DFT results

r2SCAN gives a defect pair of substitutional N on the O site and substitutional Si on the La site in hexagonal lanthana (charge -2, at a 6-fold site of O, C1 but nearly Cs symmetry, local vibrational mode: the highest of 3, mainly a stretch of Si-N) (remark: its lab check passed, but had no case like this) an isotopic shift Δν in the harmonic approximation (³⁰Si relative to ²⁸Si at the Si atom of the defect) of -3.3 cm^-1 and a harmonic ¹⁴N → ¹⁵N isotope shift for the defect N atom of -15.7 cm^-1. r2SCAN gives substitutional S on the Si site in 4H-silicon carbide [P63mc] (4H polytype, charge 0, Cs symmetry, local vibrational mode: the 3rd highest of 4 found about its light atoms, mostly of atoms other than the defect's S, in a phonon gap) (remark: its lab check passed, but had no case like this) a Δω_harm (³²S → ³⁴S, defect S atom) of -1.6 cm^-1 and a Δν_harm (¹²C→¹³C, one C at 1.81 Å from defect S) of -21.4 cm^-1. r2SCAN gives O on P's site next to Si on In's site in zinc-blende InP [F-43m] (charge 0, Cs symmetry, local vibrational mode: the 8th highest of 8, in a phonon gap) (remark: its lab check passed, but had no case like this) an isotopic shift in harmonic frequency when the defect's ¹⁶O is replaced by ¹⁸O of -2.1 cm^-1 and an isotopic shift Δν in the harmonic approximation (³⁰Si relative to ²⁸Si at the Si atom of the defect) of -2.0 cm^-1. r2SCAN predicts that a defect pair of substitutional Li on the Ga site and substitutional Sc on the Ga site in hexagonal gallium(III) nitride (charge -2, Cs symmetry, local vibrational mode: the 2nd highest of 9, mostly of atoms other than the defect's Li) (remark: may lie within the host's longitudinal optical band) has an isotopic shift in harmonic frequency on replacing ¹⁴N with ¹⁵N at a site 2.03 Å from the defect's Li of -6.7 cm^-1. r2SCAN predicts that a defect pair of substitutional B on the Al site and substitutional Zr on the Al site in wurtzite aluminum nitride [P63mc] (charge -1, Cs symmetry, local vibrational mode: the highest of 2, mainly a stretch of N-B) has a harmonic vibrational frequency shift on substituting ¹⁰B for the defect's ¹¹B of 34.9 cm^-1 and an isotopic shift in harmonic frequency on replacing ¹⁴N with ¹⁵N at a site 1.44 Å from the defect's B of -12.5 cm^-1. r2SCAN gives a defect pair of substitutional Ag on the Zn site and substitutional Al on the Zn site in wurtzite zinc(II) oxide [P63mc] (charge 0, C1 symmetry, local vibrational mode: the highest of 8, mainly a stretch of O-Al) (remark: its lab check passed, but had no case like this) a harmonic isotopic shift on replacing ¹⁶O with ¹⁸O at a site 1.75 Å from the defect's Al of -25.1 cm^-1. r2SCAN gives a defect pair of substitutional Be on the Ga site and substitutional Si on the In site in CuAu-type In0.5Ga0.5As (In and Ga in alternate (001) planes (the real alloy is mostly random), charge 0, C1 symmetry, local vibrational mode: the 4th highest of 6) an isotopic shift Δν in the harmonic approximation (³⁰Si relative to ²⁸Si at the Si atom of the defect) of -9.5 cm^-1. r2SCAN gives a defect pair of As on the Ga site and substitutional N on the As site in zinc-blende gallium(III) arsenide [F-43m] (charge 0, C3v symmetry, local vibrational mode: the highest of 2, 2-fold degenerate) a harmonic ¹⁴N → ¹⁵N isotope shift for the defect N atom of -19.3 cm^-1. r2SCAN gives a defect pair of substitutional C on the As site and substitutional Te on the As site in zinc-blende aluminum arsenide (charge 0, Cs symmetry, local vibrational mode: the 12th highest of 13 found about its light atoms, mostly of atoms other than the defect's C, in a phonon gap) (remark: its lab check passed, but had no case like this; further local modes may be missing) a change in harmonic wavenumber when the defect's carbon-12 atom is replaced by carbon-13 of -1.1 cm^-1. r2SCAN predicts that Mg on In's site next to N on O's site in bixbyite In2O3 [Ia-3] (charge +1, C1 symmetry, local vibrational mode: the highest of 2, mainly a stretch of O-N) (remark: its lab check passed, but had no case like this) has a harmonic ¹⁴N → ¹⁵N isotope shift for the defect N atom of -18.8 cm^-1 and a harmonic isotopic shift on replacing ¹⁶O with ¹⁸O at a site 1.38 Å from the defect's N of -24.8 cm^-1.